{"compound": "m-HfO₂(-111) surface, adsorbate-free", "system": "reaction ZnEt2 → ZnEt* + Et* (dissociative adsorption), 1.31 nm² cell", "method": "r2SCAN+rVV10", "length of the new Zn-O bond in the product [Å]": 1.83, "length of the new C-Hf bond in the product [Å]": 2.27}